First-principles data

monoclinic Co3Ni5 [P2/m] by r²SCAN (remark: 69% if the elements aren't told apart) → fraction of the Wulff shape covered by the predominant {hkl} family 35 %
tetragonal MgAl2GeN4 [I-42m] by GGA-PBEsol → formation enthalpy -1.0 eV atom⁻¹
monoclinic Ba2Fe2Ge2N [C2/m], neutral missing N atom by r²SCAN → change in net magnetic moment per vacancy 0.00 μB
triclinic Ba2V2O7 [P-1] by r²SCAN+U → bulk modulus B 47 GPa